## Cu3VTe3S (R3m), S monovacancy (v_S), under the most favorable growth conditions for the defect
r2SCAN with HSE06 band edges results
formation energy ΔE_f with the Fermi level at the center of the bandgap: 2.87 eV